Simulation summary

crystal; space group; method; result
K4NpS5; I4/m; r2SCAN+rVV10; Np spin moment magnitude (with SOC) 1.52 μ_B
Gd2Ta2O7Cl2; C2/m; r2SCAN meta-GGA; Gd spin moment magnitude (with SOC) 6.85 μ_B
Eu7Au3; P6_3mc; r2SCAN meta-GGA; "Eu spin moment magnitude (with SOC) 6.88 μ_B; total spin mag. moment incl. SO coupling 51.94 μB per formula unit"
SrPa2Cl11; I4/mcm; r2SCAN+rVV10; Pa spin moment magnitude (with SOC) 0.38 μ_B